First-principles data

Within ωB97M-V/SMD//B3LYP-D4, the transition state in the aqueous oxidation of the Ge-Ge bond of GeH2(GeH3)-GeH3 (a cluster model of germanium) by HO2⁻ (no further explicit waters, etchant at 1 mol/L, one-step oxidation; at this point: 2 Ge-O bonds form, Ge-Ge breaks and O-O breaks) is found to have a Wiberg bond index of the Ge–Ge bond to the leaving group of 0.58, an IAO net charge q(Ge) of the central atom of 0.02 e, a net atomic charge of the leaving Ge from IAO population analysis of 0.55 e and a Wiberg index of the developing Ge···O bond of 0.21.